Calculated properties

compound, symmetry, theory, remark, energy of formation (from α-boron and black phosphorus) [eV per atom]
B6P, R-3m, optB88-vdW//rev-vdW-DF2, not checked against measurements, -0.3